{"compound": "STeY2", "space_group": "P63/mmc", "method": "r²SCAN", "basal-plane ρ_e-ph at 300 K [μΩ-cm]": 28.23, "e-ph resistivity at 300 K (I ∥ c) [μΩ-cm]": 81.87, "electron-phonon coupling strength λ": 0.160, "electronic MFP λ_e (T = 300 K) [nm]": 14.19}
{"compound": "Ir2PdSi2", "space_group": "P4/mbm", "system": "on the lattice of Co2PdSi2", "method": "r²SCAN", "basal-plane ρ_e-ph at 300 K [μΩ-cm]": 11.15, "e-ph resistivity at 300 K (I ∥ c) [μΩ-cm]": 7.663, "electron-phonon coupling strength λ": 0.262, "electronic MFP λ_e (T = 300 K) [nm]": 13.86}